Off-center F on the Si site in ZrSi2 [Cmcm] (4c silicon site, first neighbor another silicon atom 2.60 Å away) was studied in DFT (PBEsol) (remark: not checked against measurements), where its formation energy relative to that of F's most stable site (extreme Zr-rich limit, where a native defect costs no energy) equals 0.11 eV, its formation energy relative to that of F's most stable site (extreme Si-rich limit, where a native defect costs no energy) equals 1.45 eV and its formation energy relative to that of F's most stable site (chemical potentials midway between their two extremes) equals 0.11 eV.

Off-center F on Nb's site in Al3Nb [I4/mmm] (D022 structure) was studied in DFT (PBEsol) (remark: not checked against measurements), where its formation energy relative to that of F's most stable site (extreme Al-rich limit, where a native defect costs no energy) equals 0.00 eV, its formation energy relative to that of F's most stable site (extreme Nb-rich limit, where a native defect costs no energy) equals 0.59 eV and its formation energy relative to that of F's most stable site (chemical potentials midway between their two extremes) equals 0.00 eV.